Relaxed structures from a DFT study of Mg on Ti's site next to Y on Ti's site in TiO2 (I41/amd)

They can include metastable forms, forms that only their symmetry keeps from distorting, and reference structures, such as a clean host or a free molecule. Many lattices were held, and may come from another functional. Learned potentials proposed many of the starting structures, and made any amorphous part.

A supercell with the defect (1 Mg, 108 O, 52 Ti and 1 Y atoms, charge -1), relaxed in r2SCAN:
162
Lattice="-3.7775 7.5551 9.5809 -7.5551 3.7775 -9.5809 -13.2214 -1.8888 4.7904" pbc="T T T"
O -11.325 2.804 -6.399
O -7.546 2.825 -6.399
O -15.085 2.862 -6.368
Ti -9.451 2.793 -6.03
Ti -5.665 2.832 -5.989
Ti -13.233 2.857 -6.014
O -13.187 4.734 -5.586
O -9.432 4.678 -5.617
O -17.003 2.829 -3.959
O -13.243 2.84 -4.022
O -9.436 2.82 -4.035
O -5.653 2.831 -4.012
O -9.427 6.587 -4.048
Ti -16.985 4.713 -3.579
Ti -13.223 4.726 -3.615
Ti -9.44 4.694 -3.61
O -11.334 4.766 -3.256
O -15.107 4.703 -3.177
O -7.558 4.699 -3.205
O -13.249 0.992 -1.728
O -9.421 0.971 -1.731
O -16.996 0.944 -1.611
O -5.684 0.944 -1.61
O -1.926 0.975 -1.557
Ti -11.337 1.111 -1.593
O -20.765 4.686 -1.599
O -16.992 4.72 -1.583
O -5.701 4.725 -1.604
O -13.221 4.767 -1.625
O -9.441 4.761 -1.648
O -13.228 8.53 -1.604
O -9.44 8.528 -1.636
Ti -11.335 4.81 -1.255
Ti -15.12 0.948 -1.211
Ti -7.546 0.949 -1.205
Ti -3.778 0.947 -1.182
Ti -18.882 4.722 -1.196
Ti -15.102 4.712 -1.196
Ti -7.558 4.716 -1.195
Ti -11.349 8.546 -1.209
O -11.328 2.875 -1.09
O -18.88 2.83 -0.797
O -15.091 2.833 -0.781
O -7.59 2.834 -0.781
O -3.84 2.833 -0.765
O -18.92 6.617 -0.8
O -15.11 6.611 -0.794
O -7.564 6.61 -0.791
O -11.32 6.672 -0.849
O -11.351 10.407 -0.786
O -11.333 0.528 0.341
O -11.319 4.782 0.676
O -15.154 0.949 0.777
O -7.52 0.947 0.777
O -3.78 0.939 0.807
O -18.887 4.718 0.783
O -15.118 4.716 0.794
O -7.546 4.722 0.79
O -15.112 8.492 0.791
O -11.323 8.506 0.774
Y -11.336 2.651 1.095
Ti -18.902 2.828 1.194
Ti -15.165 2.828 1.233
Ti -7.515 2.831 1.229
Ti -3.774 2.829 1.208
Ti -22.665 6.563 1.214
Ti -18.896 6.611 1.18
Ti -15.108 6.604 1.184
Ti -11.313 6.607 1.167
Ti -7.542 6.608 1.2
Ti -15.138 10.384 1.196
Ti -11.338 10.395 1.2
O -17.034 2.832 1.634
O -5.644 2.845 1.627
O -20.775 6.581 1.591
O -17.002 6.597 1.586
O -13.215 6.601 1.581
O -9.43 6.612 1.602
O -13.222 10.375 1.588
O -13.358 2.772 1.721
O -9.316 2.766 1.721
O -3.757 2.801 3.19
O -18.895 6.6 3.168
O -15.11 6.601 3.175
O -11.323 6.569 3.158
O -7.544 6.602 3.193
O -15.183 2.838 3.257
O -7.494 2.876 3.253
O -11.332 -0.915 3.357
O -11.336 2.794 3.365
Ti -13.205 -0.921 3.609
Ti -9.467 -0.928 3.601
Ti -1.89 2.726 3.552
Ti -17.017 2.831 3.632
Ti -13.23 2.831 3.642
Ti -9.449 2.839 3.646
Ti -5.663 2.857 3.62
Ti -20.766 6.607 3.592
Ti -17.001 6.599 3.563
Ti -13.213 6.577 3.556
Ti -9.439 6.604 3.592
Ti -5.655 6.641 3.609
O -17.04 8.496 3.937
O -13.168 8.474 3.93
O -13.269 0.951 4.043
O -9.377 0.95 4.041
O -17.037 4.727 4.007
O -13.247 4.715 4.007
O -9.433 4.725 4.022
O -5.587 4.75 4.01
O -20.76 8.494 3.998
O -9.428 8.491 3.989
O -17.032 6.615 5.549
O -13.177 6.604 5.546
O -13.22 -0.946 5.63
O -16.99 2.845 5.615
O -13.263 2.845 5.646
O -9.416 2.841 5.641
O -5.704 2.849 5.593
O -20.786 6.599 5.57
O -9.447 6.61 5.58
O -5.691 6.626 5.589
Ti -17.098 8.501 5.888
Ti -13.109 8.479 5.901
Ti -13.207 0.936 6.006
Ti -16.99 4.744 5.99
Ti -13.238 4.726 6.003
Ti -9.454 4.72 6.009
Ti -5.675 4.742 5.988
Ti -20.809 8.505 5.966
Ti -9.391 8.492 5.978
O -15.112 8.477 6.154
O -11.29 8.501 6.348
O -15.107 0.911 6.381
O -11.322 0.964 6.398
O -18.878 4.731 6.414
O -11.346 4.718 6.415
O -7.563 4.742 6.406
O -3.785 4.71 6.383
O -15.116 4.776 6.388
O -22.669 8.484 6.393
O -18.928 8.481 6.353
O -7.557 8.493 6.416
O -9.456 4.734 7.995
O -16.972 4.798 7.994
O -13.254 4.788 7.996
Ti -15.116 4.525 8.412
Ti -11.347 4.746 8.396
Ti -7.563 4.726 8.387
O -15.108 2.762 8.68
O -18.856 6.629 8.794
O -11.37 6.622 8.788
O -7.577 6.609 8.795
O -15.126 6.967 8.933
O -15.111 4.602 10.275
O -11.327 4.722 10.373
Ti -18.841 6.628 10.819
Ti -11.389 6.62 10.805
Mg -15.116 6.388 10.956
O -9.44 6.613 11.181
O -17.051 6.6 11.265
O -13.179 6.593 11.255
